Simulation summary

Co–Zr–B metallic glass (73 at.% Co, 5 at.% Zr and 22 at.% B) / DFT (r2SCAN) (remark: a learned potential made the glass; the density missed its lab check) / mean coordination by solid-angle shells: 11.975 / mean bond length by solid-angle shells: 2.427 Å
Fe–Hf–B–P metallic glass (55 at.% Fe, 17 at.% Hf, 8 at.% B and 20 at.% P) / DFT (r2SCAN) (remark: a learned potential made the glass; the density missed its lab check) / mean coordination by solid-angle shells: 11.407 / mean bond length by solid-angle shells: 2.606 Å
Zr–Ti–Al metallic glass (63 at.% Zr, 27 at.% Ti and 10 at.% Al) / DFT (r2SCAN) (remark: a learned potential made the glass; the density missed its lab check) / mean coordination by solid-angle shells: 12.050 / mean bond length by solid-angle shells: 3.126 Å
Co–Y–P metallic glass (71 at.% Co, 11 at.% Y and 18 at.% P) / DFT (r2SCAN) (remark: a learned potential made the glass; the density missed its lab check) / mean coordination by solid-angle shells: 11.750 / mean bond length by solid-angle shells: 2.603 Å